Q: What does DFT-r2SCAN give for Mn3Al2B2 [Cmmm]?
A: The elastic shear modulus is 98 GPa and the E is 230 GPa.

Q: What does r²SCAN+U+rVV10 give for Rb₃FeCl₅ [I422]?
A: The elastic shear modulus is 10 GPa and the E is 26 GPa.

Q: What does DFT-r2SCAN give for Ti₇Se [Fm3̄m]?
A: The elastic shear modulus is 37 GPa and the E is 101 GPa.

Task: estimate the DFT-r2SCAN result for VAs [Cmcm].
Answer: elastic shear modulus 79 GPa and E 191 GPa